crystal & space group & case & method & remark & pairwise interaction energy ΔE$_{int}$ (positive = repulsive) [eV] \\
\hline
BiIn$_8$As$_9$ & No. 160 & well-separated dopants & HSE06 & doubtful: it includes the strain energy of another functional's geometry & -0.076 \\
Al$_6$Ga$_{12}$O$_2$N$_{13}$As$_3$ & No. 157 & dopant pair: middle & LDA & doubtful: it includes the strain energy of another functional's geometry & -1.825 \\